Computed values

Compound  Case  Theory  Remark  Minimum hydrogen ion kinetic energy to reach the recoil threshold for any stable defect [eV]  Minimum helium ion kinetic energy to reach the recoil threshold for any stable defect [eV]  Minimum boron ion kinetic energy to reach the recoil threshold for any stable defect [eV]  Minimum fluorine ion kinetic energy to reach the recoil threshold for any stable defect [eV]  Minimum argon ion kinetic energy to reach the recoil threshold for any stable defect [eV]  Minimum arsenic ion kinetic energy to reach the recoil threshold for any stable defect [eV]
aluminum fluoride  Al primary knock-on atom (PKA), α-AlF3, PKA with 6 F neighbours, 176-atom cell, T = 0 K, launched ~3° off [0001], 52° off the nearest bond, impact parameter 1.4 Å with the F atom 1.1 Å ahead  r2SCAN molecular dynamics  not checked against measurements; from the kinematics of one head-on collision with a free atom  62.6  19.3  10.6  8.96  9.03  11.2